* VMnKF6 (11-20) in P312, 10.9 Å film: PBEsol magnetization M 0.78 μB per atom
* NiCdF4 (1 0 0) in Cmmm, 10.4 Å film: N12-SX magnetization M 0.33 μB per atom
* Sc2Fe2CSn2 (0 1 0) in C2/m, 6.7 Å film: HSE06 magnetization M 0.67 μB per atom
* Ni2CoB (1 1 0) in Cmcm, 7.8 Å film: r2SCAN magnetization M 0.50 μB per atom
* Al2PdFe (1 1 0) in P4/mmm, 6.2 Å film: r2SCAN magnetization M 0.48 μB per atom
* CoRh2 (10-10) in P-3m1, 9.1 Å film: PBEsol magnetization M 0.65 μB per atom
* ferrous pyrophosphate (Fe2P2O7) in C2/m: HLE16 magnetization M 0.73 μB per atom
* Al8Pd4FeMn in P2/m: LAK magnetization M 0.30 μB per atom
* Li2NiO2 in P-3m1: LAK magnetization M 0.40 μB per atom
* MnLiF4 (1 1 0) in P21/c, 8.5 Å film: WC magnetization M 0.67 μB per atom
* NiFe3Ir3 in Cmcm: r2SCAN (remark: not the ground state) magnetization M 1.49 μB per atom
* CrHf2N3 (0 1 0) in Immm, 8.9 Å film: HSE06 magnetization M 0.41 μB per atom